Simulation summary

ordered Cs0.5Na0.5MgP in P4mm
functional: TASK
directionally averaged hole effective mass (harmonic mean): 0.843 mₑ

strontium titanium lead oxide (Sr2TiPbO6) in C2/m
functional: r2SCAN
remark: doubtful
directionally averaged hole effective mass (harmonic mean): 2.003 mₑ